First-principles data

According to r²SCAN+U, AgNiInF$_{6}$ [P-31c] has an Ag 4d PDOS per atom integrated over occupied states of 10, a mean energy of the filled silver 4d states measured from the valence band edge of -0.57 eV, a Ni 3d PDOS per atom integrated over occupied states of 8.1, a mean energy of the filled nickel 3d states measured from the valence band edge of -2.95 eV, an In 5s PDOS per atom integrated over occupied states of 0.4 and a mean energy of the filled indium 5s states measured from the valence band edge of -6.70 eV.
According to DFT (r2SCAN), ScMgPd$_{2}$ [P4/mmm] has a Sc 3d PDOS per atom integrated over occupied states of 1.8, a DOS-weighted average of E − E$_{F}$ over occupied Sc 3d states of -2.57 eV, a Pd 4d PDOS per atom integrated over occupied states of 9.4 and a DOS-weighted average of E − E$_{F}$ over occupied Pd 4d states of -3.51 eV.
According to DFT (r2SCAN), LaV$_{2}$Fe$_{9}$ [R-3m] has a saturation magnetization of 1.10 T and a spin polarization ratio at the Fermi level of -59 %.
According to DFT (r2SCAN), YVRh2Bi2 [Pmn21] has an EFG V$_{zz}$ (Y) of 1.53 ×10²¹ V/m², a (V$_{xx}$ − V$_{yy}$)/V$_{zz}$ at the Y site of 0.98, an EFG V$_{zz}$ (V) of -1.16 ×10²¹ V/m², a (V$_{xx}$ − V$_{yy}$)/V$_{zz}$ at the V site of 0.70, a V NQCC (absolute value) of 1.45 MHz and a highest-frequency V NQR line of 0.295 MHz.
According to DFT (r2SCAN), Sc$_{2}$CrRh$_{5}$B$_{2}$ [P4/mbm] has an electronic DOS at the Fermi energy of 0.33 per eV per atom.
At the DFT (r2SCAN) level, Al$_{2}$S$_{3}$ [R-3c] shows an average Bader volume per Al atom of 4.7 Å³ and an average Bader volume per S atom of 25.6 Å³.
At the DFT (r2SCAN) level, MoPd$_{2}$Cu [P4/mmm] shows a reflectance (λ = 450 nm) of 64 %, a reflectance (λ = 550 nm) of 62 %, a reflectance (λ = 633 nm) of 60 % and a reflectance (λ = 650 nm) of 60 %.
According to hybrid DFT (HSE06), K$_{3}$ReO$_{2}$(CN)$_{4}$ [P-1] has a calculated minimum direct energy gap of 3.93 eV, a calculated E$_{g}$^SOC of 3.88 eV and a calculated lowest direct energy gap with spin–orbit effects of 3.88 eV.